Crystal; System; Theory; Remark; Result; expt.
NH2/NH-terminated a-Si3N4 (4.3 NH2 nm⁻², 4.3 NH nm⁻²); "O atom (in CH3O3S; bonded to S, and to Si of the surface) of reacted MeSO3H (split into CH3O3S (on Si) and H (on N)), adsorbed at an areal density of 0.86/nm²"; r²SCAN ΔSCF on r²SCAN+rVV10 geometries; "not checked against measurements; one small patch, and a learned potential made the glass; the surface is metastable, as it has a lower form; other products may be lower"; "core-level O 1s binding-energy shift (relative to O bonded to S in gaseous MeSO3H) -1.01 eV; initial-state part of the O 1s shift (relative to O bonded to S in gaseous MeSO3H) 0.53 eV; final-state (screening) part of the O 1s shift (relative to O bonded to S in gaseous MeSO3H) -1.54 eV"; -
loss of one F atom from adsorbed Al(CH3)2F to the Mo(111) surface, leaving Al(CH3)2* and F*; -; harmonic transition-state theory on RPBE//rev-vdW-DF2; -; "log10 of the forward rate constant in s⁻¹ (200 °C) 6.2; log10 of the forward rate constant in s⁻¹ (300 °C) 7.4; log10 of the forward rate constant in s⁻¹ (400 °C) 8.2; log10 of the backward rate constant in s⁻¹ (300 °C, per site at unit coverages) 10.1; log10 of the reaction probability per collision from the gas (300 °C) 0.0"; -
gas-phase reaction ZnH(NiPr2) → ZnH(NHiPr) + propene; -; CCSD(T)//PBE0-D3(BJ); not checked against measurements; reaction enthalpy at 298 K 79.3 kJ/mol; -
clean (111) surface of copper; "reaction Hf(OtBu)4 → Hf(OtBu)3* + OtBu* (Hf(OtBu)4 = tetrakis(tert-butoxo)hafnium) at a full inhibitor layer of 3-hexyne (bound by hexyne → C6H9* + ½ H2; 2.7 per nm²), 1.48 nm² slab cell, gas phase at 10 Pa"; transition-state theory on optB88-vdW//r²SCAN+rVV10; "not checked against measurements; a higher saddle may lie on the way; an unconfirmed saddle; with estimated vibrations"; log10 of the rate constant of the reaction from the adsorbed state in s⁻¹ (250 °C) -20.8; -
interstitial H in amorphous InGaZnO4; charge -1, with H bonded to Zn at 1.62 Å, In at 1.90 Å, and 2.70 Å from the nearest O; r²SCAN; "a learned potential made the glass; this method's wavenumbers just missed their lab check"; "highest harmonic wavenumber of H 1736 cm-1; Bader charge of H -0.44 e"; -
hexagonal CdS; Cr atom occupying a Cd lattice site; r²SCAN+rVV10 with HSE06 band edges; "less sure for a partly filled d or f shell; this method missed its lab check"; "transition level above valence band (+2/+1) 0.39 eV; transition level below conduction band (+2/+1) 1.84 eV; transition level above valence band (+1/0) 1.16 eV; transition level below conduction band (+1/0) 1.07 eV"; CdS (P63mc): defect level below the conduction band = 1.5 eV (for Cr, donor, Cr2+(d4), approximate value), defect level above the valence band = 1.47 eV (for Cr, donor (0/+), substitutional on cation site)
amorphous In-Ga-Zn oxide (In:Ga:Zn = 4:1:1); "O atom (bonded to 3 In and 1 Zn; 2.45 Å from the defect) at interstitial H (charge -1; as a hydroxyl; nearest metals Zn at 2.2 Å, In at 2.4 Å, In at 2.6 Å, Ga at 2.7 Å and Zn at 3.2 Å)"; LAK on r²SCAN geometries; "such values missed their lab check; a learned potential made the glass; the structure isn't a minimum in HSE06; metals trap two of the electrons, and in HSE06 such forms are almost never as stable as charge +1; includes a lasting rearrangement of the glass"; quadrupole coupling C_Q of ¹⁷O -1.40 MHz; -
tetragonal P42/nmc ZrO2 with La substituting 6.25% of the cation sites and charge-compensating vacancies on 1.56% of the O sites; in-plane lattice fixed to the polar phase's (111) plane at +3% biaxial strain, most stable orientation of this phase, one Zr30La2O63 special quasirandom structure; r²SCAN+rVV10; the tetragonal cell is distorted, and is tetragonal only on average; "mean Born effective charge of La 4.25 e; mean Born effective charge of Zr 5.33 e; mean Born effective charge of O -2.67 e"; -
tetragonal rutile SnO2; N atom occupying an O lattice site, charge +3, spin 1, about C1 symmetry, nucleus: Sn with 4 O at 1.92 to 2.07 Å and 1 N at 2.22 Å, 2.22 Å from the atom with the most spin; HSE; this charge is never the stable one; "net spin on the atom (in its Voronoi cell) 0.022 electrons; net s spin on the atom (in its PAW sphere) 0.004 electrons; net p spin on the atom (in its PAW sphere) 0.011 electrons; net d spin on the atom (in its PAW sphere) 0.018 electrons; net f spin on the atom (in its PAW sphere) 0.007 electrons"; -
the reaction RhH(PF3)4(g) + 2 Al(CH3)2Cl(g) → RhAl(s) + Al(CH3)Cl2(g) + 4 PF3(g) + 2 CH3(g) + CH4(g); -; optB88-vdW//rev-vdW-DF2; this method missed its lab check, putting depositions too far uphill; "electronic reaction energy 2.88 eV; reaction free energy with each gas at 1 bar (200 °C) -0.78 eV; reaction free energy with each gas at 1 bar (300 °C) -1.46 eV; reaction free energy with each gas at 1 bar (400 °C) -2.13 eV"; -
gas-phase dissociative electron attachment e⁻ + SiCl(NMe2)3 → SiCl(NMe2)2 + NMe2⁻; -; ωB97M-V//ωB97X-D3(BJ); not checked against measurements; thermochemical threshold energy at 0 K 3.82 eV; -
non-crystalline In–Ga–Zn oxide with [In]:[Ga]:[Zn] = 3:1:2; "O atom (bonded to 3 In; to 2 In and 1 Zn without the defect; 2.41 Å from the defect) at an O vacancy (charge +2; the missing O was bonded to 4 In; nearest metals In at 2.0 Å, In at 2.3 Å, In at 2.4 Å, In at 2.4 Å and Ga at 3.3 Å)"; r²SCAN; "such values missed their lab check; a learned potential made the glass; includes a lasting rearrangement of the glass"; "quadrupole coupling C_Q of ¹⁷O 5.80 MHz; field-gradient asymmetry η 0.43"; -
CHCCHCCF2* → CCCHCCF2* + H* on the Al-terminated θ-CuAl2(001) surface; -; harmonic transition-state theory on RPBE//rev-vdW-DF2; -; "log10 of the forward rate constant in s⁻¹ (200 °C) -4.8; log10 of the forward rate constant in s⁻¹ (300 °C) -1.6; log10 of the forward rate constant in s⁻¹ (400 °C) 0.6; log10 of the backward rate constant in s⁻¹ (300 °C, per site at unit coverages) 5.4; log10 of the reaction probability per collision from the gas (300 °C) 0.0"; -
La in place of Hf paired with a vacancy of O at the 180° domain wall on (100) in polar orthorhombic (Pca21) Hf0.5Zr0.5O2; with the tetragonal pattern reversed and the polar layers in register, cations ordered in planes that alternate along c, charge +1, defect at (0, 0, 0) and (0.25, -0.25, -0.25) of the non-polar parent's cell, 3-fold O site, one defect per 51 Å² of wall, wall moving with oxygen crossing the cation plane; HSE06 on r²SCAN+rVV10 geometries; not checked against measurements; barrier for the same area of wall without the defect 0.106 eV; -
decomposition of surface-bound SiBrN(CH3)2 to surface-bound N(CH3)2 and SiBr on silicon-terminated C54-TiSi2(111); -; harmonic transition-state theory on optB88-vdW//rev-vdW-DF2; the same calculation in rev-vdW-DF2 missed its lab check on barriers; "log10 of the forward rate constant in s⁻¹ (200 °C) 6.4; log10 of the forward rate constant in s⁻¹ (300 °C) 7.5; log10 of the forward rate constant in s⁻¹ (400 °C) 8.2"; -
cleavage of hydrogen from surface-bound CH3NCCH2, with CH2CNCH2 and H both staying adsorbed, on CoSi2(111) terminated by silicon; -; RPBE//rev-vdW-DF2; -; "activation barrier from the adsorbed reactant 1.65 eV; energy of the transition state relative to the gas-phase reactant 0.29 eV"; -